Calculated properties

formula & system & theory & remark & segregation energy from a substitutional site in bulk TiSi2 (negative if bound) [eV] \\
\hline
Cl-for-Ti substitution at the (011) twin interface in TiSi2 with the C54 structure & substituting on the most compressed Ti site, one solute atom per 1.13 nm², with a the shortest axis and c the longest & r2SCAN meta-GGA & not checked against measurements; the solute relaxes over 1 Å off that site & -0.15 \\